We ran r2SCAN on Nb2Ni (I4/mcm) and found that its c-axis resistivity–mean free path product is 7.903 10⁻¹⁶ Ω m².
We ran PBEsol on Zr5TaSi4 (P4/m) and found that its mean density of states in a window of roughly ±0.2 eV centred on EF is 0.623 states/eV per atom, its Voigt–Reuss–Hill shear modulus is 103.0 GPa, its E_VRH is 252.5 GPa, its elastic stiffness c11 is 310.7 GPa, its elastic stiffness c12 is 74.48 GPa and its elastic stiffness c13 is 102.2 GPa.
When Ba1 Mg1 Zn2 (Fm-3m) is calculated with optB88-vdW, the theoretical energy gap is 0.00 eV.
When Hf2TaWS4Se4 (C2/m) is calculated with r2SCAN+D3(BJ), the ⟨dNN⟩ (W site, 6-fold coordination) is 2.491 Å.